amorphous Ga₂O₃, Ga atom (bonded to 4 O; 3.53 Å from the defect) at an O vacancy with one H 2.3 Å away (charge -1; as H on metal; the missing O was bonded to 3 Ga; the metals nearest to the vacant site are Ga at 1.0 Å, Ga at 1.7 Å, Ga at 3.0 Å, Ga at 3.5 Å and Ga at 3.6 Å) by r2SCAN (remark: such values missed their lab check; a learned potential made the glass; metals trap two of the electrons; includes a lasting rearrangement of the glass) → quadrupole coupling C_Q of ⁷¹Ga 11.5 MHz, field-gradient asymmetry η 0.41
amorphous In-Ga-O with In:Ga = 1:2, Ga atom (bonded to 5 O; 3.33 Å from the defect) (the higher in coupling of 2 such) at interstitial H (charge +1; as a hydroxyl; nearest metals Ga at 2.3 Å, Ga at 2.5 Å, Ga at 2.6 Å, In at 2.8 Å and In at 2.9 Å) by r2SCAN (remark: such values missed their lab check; a learned potential made the glass) → quadrupole coupling C_Q of ⁷¹Ga -9.2 MHz, field-gradient asymmetry η 0.36
In-Ga-Zn oxide (amorphous, 2:3:1 metal atomic ratio), Ga atom (bonded to 4 O at 1.82 to 1.87 Å), undefected host, quenched structure no. 6 by LAK on r²SCAN geometries (remark: such values missed their lab check; a learned potential made the glass) → quadrupole coupling C_Q of ⁷¹Ga 12.0 MHz
amorphous InGaZnO4 of low density (5.53 g/cm³), Ga atom (bonded to 4 O; 3.09 Å from the defect) at an O vacancy holding two H (charge 0; as two H on metals; the missing O was bonded to 3 In and 1 Ga; nearest metals Ga at 1.9 Å, In at 2.3 Å, In at 2.4 Å, In at 2.8 Å and Zn at 3.3 Å) by r2SCAN (remark: such values missed their lab check; a learned potential made the glass; includes a lasting rearrangement of the glass) → quadrupole coupling C_Q of ⁷¹Ga 24.9 MHz, field-gradient asymmetry η 0.12
amorphous In-Ga-O with In:Ga = 1:5, Ga atom (bonded to 4 O; to 5 O without the defect; 2.27 Å from the defect) at an O vacancy (charge +2; the missing O was bonded to 3 Ga; nearest metals Ga at 1.8 Å, Ga at 2.0 Å, Ga at 2.3 Å, Ga at 2.5 Å and Ga at 3.2 Å) by r2SCAN (remark: such values missed their lab check; a learned potential made the glass; includes a lasting rearrangement of the glass) → quadrupole coupling C_Q of ⁷¹Ga 12.2 MHz, field-gradient asymmetry η 0.42
amorphous Ga-Zn-O with Ga:Zn = 5:1, Ga atom (bonded to 5 O; 3.78 Å from the defect) at an O vacancy with one H 2.2 Å away (charge -1; as H on metal; the missing O was bonded to 2 Ga and 1 Zn; the metals nearest to the vacant site are Ga at 1.6 Å, Ga at 1.7 Å, Zn at 2.4 Å, Ga at 3.0 Å and Ga at 3.1 Å) by r2SCAN (remark: such values missed their lab check; a learned potential made the glass; metals trap two of the electrons) → quadrupole coupling C_Q of ⁷¹Ga 16.6 MHz, field-gradient asymmetry η 0.57
amorphous Ga-Zn-O with Ga:Zn = 1:1, Ga atom (bonded to 4 O at 1.84 to 1.91 Å) (the lower in coupling of 2 such), undefected host, quenched structure no. 8 by LAK on r²SCAN geometries (remark: such values missed their lab check; a learned potential made the glass) → quadrupole coupling C_Q of ⁷¹Ga -22.0 MHz
amorphous In-Ga-Zn oxide (In:Ga:Zn = 1:4:1), Ga atom (neighbours O at 1.85, 1.86, 1.89 and 1.93 Å; nearest metal Ga at 2.87 Å; 2.38 Å from the defect) at interstitial H (charge +1; as a hydroxyl; nearest metals Ga at 2.4 Å, Ga at 2.6 Å, In at 2.6 Å, Zn at 2.8 Å and In at 3.3 Å) by HSE06 on r²SCAN geometries (remark: such values missed their lab check; a learned potential made the glass; includes a lasting rearrangement of the glass; the sign means little, as η is near 1) → quadrupole coupling C_Q of ⁷¹Ga 18.4 MHz, field-gradient asymmetry η 0.90